{"formula": "Mg2PbSiP4", "sg": "I-4", "xc": "PBEsol+D3(BJ)", "calculated VBM–CBM gap [eV]": 0.8}
{"formula": "YAl2 (yttrium dialuminide)", "sg": "I41/amd", "xc": "DFT-PBEsol", "calculated VBM–CBM gap [eV]": 0.0, "measured": "YAl2 (Fd-3m): band gap 0 eV (a metal, no gap)"}
{"formula": "Pt2Ni3", "sg": "Pm", "xc": "DFT (r2SCAN)", "calculated VBM–CBM gap [eV]": 0.0}
{"formula": "PdNiSn4", "sg": "P4/mmm", "xc": "hybrid DFT (HSE06)", "calculated VBM–CBM gap [eV]": 0.0}
{"formula": "RhCo3", "sg": "Pm-3m", "case": "(311) surface, 4.3 Å film", "xc": "PBEsol+DMFT", "calculated VBM–CBM gap [eV]": 0.0}
{"formula": "HfPt2S2Se4", "sg": "C2/m", "xc": "MS-PBEl", "calculated VBM–CBM gap [eV]": 1.0}
{"formula": "UCuSb2", "sg": "P4/nmm", "case": "(100) surface, 4.3 Å film", "xc": "optB86b-vdW+SOC", "calculated VBM–CBM gap [eV]": 0.0}
{"formula": "TiMnSe4", "sg": "C2/m", "case": "2D slab, thickness of 2 layers", "xc": "vdW-DF2", "calculated VBM–CBM gap [eV]": 0.0}
{"formula": "BaCa2Zn2Ga2(11-20) surface", "sg": "R-3m", "case": "9.1 Å slab", "xc": "hybrid DFT (HSE06)", "calculated VBM–CBM gap [eV]": 0.0}
{"formula": "Ag2SiTe3(010) surface", "sg": "Imm2", "case": "6.5 Å slab", "xc": "hybrid DFT (HSE06)", "calculated VBM–CBM gap [eV]": 0.3}
{"formula": "Ba2AgSi", "case": "(11-20) film, about 9 Å thick (on the ordered crystal's own axes), with Cu for the outermost Ag", "xc": "DFT-PBEsol", "calculated VBM–CBM gap [eV]": 0.0}
{"formula": "Nb2CN", "sg": "Imm2", "xc": "DFT-PBEsol", "remark": "doubtful: it relaxed to a cell whose proportions differ from the given one's by over 8%", "calculated VBM–CBM gap [eV]": 0.0}
{"formula": "HfZr4Zn", "sg": "P4/mmm", "xc": "DFT (r2SCAN)", "calculated VBM–CBM gap [eV]": 0.0}
{"formula": "CrBr2 (chromium dibromide)", "sg": "P42/mnm", "case": "(001) face, 7.5 Å slab", "xc": "HISS", "calculated VBM–CBM gap [eV]": 3.0}
{"formula": "Ba3Sr2CaPd3Ag3", "sg": "C2", "xc": "hybrid DFT (HSE06)", "calculated VBM–CBM gap [eV]": 0.0}
{"formula": "HfCoAs(001) surface", "sg": "Pnma", "case": "10.7 Å slab", "xc": "PBEsol+DMFT", "calculated VBM–CBM gap [eV]": 0.0}
{"formula": "SnPbTi2O6", "sg": "I4mm", "xc": "RS-DDH", "calculated VBM–CBM gap [eV]": 2.4}
{"formula": "CsCaSbBr6(11-20) surface", "sg": "P312", "case": "11.0 Å slab", "xc": "hybrid DFT (HSE06)", "calculated VBM–CBM gap [eV]": 3.6}
{"formula": "UGe3(111) surface", "sg": "Pm-3m", "case": "7.2 Å slab", "xc": "mBEEF", "calculated VBM–CBM gap [eV]": 0.0, "measured": "bulk UGe3 (Pm-3m): band gap 0 eV (a metal, no gap)"}
{"formula": "ZrTeS4", "sg": "P2/m", "case": "2D slab, number of layers: 1", "xc": "HSE06+D3", "calculated VBM–CBM gap [eV]": 1.8}
{"formula": "Ga3NPSb", "sg": "Cm", "xc": "DFT (r2SCAN)", "calculated VBM–CBM gap [eV]": 0.0}
{"formula": "NiCu3", "sg": "P4/mmm", "case": "(110) surface, 3.5 Å film", "xc": "HISS", "calculated VBM–CBM gap [eV]": 0.0, "measured": "bulk Cu0.75Ni0.25 (alloy, Fm-3m): band gap 0 eV (metallic, no gap)"}
{"formula": "FeCo5(10-10) surface", "sg": "P-62m", "case": "7.4 Å slab", "xc": "DFT-PBEsol", "calculated VBM–CBM gap [eV]": 0.0}
{"formula": "Mn2VS4(001) surface", "sg": "C2/m", "case": "5.2 Å slab", "xc": "DFT-PBEsol", "calculated VBM–CBM gap [eV]": 0.0}
{"formula": "Ba2AlBiO6", "sg": "Fm-3m", "xc": "DFT (LDA)", "calculated VBM–CBM gap [eV]": 0.0}
{"formula": "Ag4Cu(110) surface", "sg": "I4/m", "case": "13.4 Å slab", "xc": "vdW-DF-C09", "calculated VBM–CBM gap [eV]": 0.0}
{"formula": "HfZrZn4", "sg": "Immm", "xc": "HISS", "calculated VBM–CBM gap [eV]": 0.0}
{"formula": "SnCo3Ge2", "sg": "P6/mmm", "xc": "MS-PBEl", "calculated VBM–CBM gap [eV]": 0.0}
{"formula": "CV2", "sg": "Pbcn", "xc": "DFT (LDA)", "calculated VBM–CBM gap [eV]": 0.0, "measured": "VC0.5 (alloy, orthorhombic, Pbcn): band gap 0 eV (a metal, no gap)"}
{"formula": "SnSeCNF", "sg": "Pnma", "xc": "hybrid DFT (HSE06)", "calculated VBM–CBM gap [eV]": 3.3}
{"formula": "BaAg2Ge2(100) surface", "sg": "I4/mmm", "case": "6.8 Å slab", "xc": "PBEsol+D3(BJ)", "calculated VBM–CBM gap [eV]": 0.0}
{"formula": "CrGe2F6", "sg": "P-1", "xc": "HSE06+SOC", "calculated VBM–CBM gap [eV]": 3.3}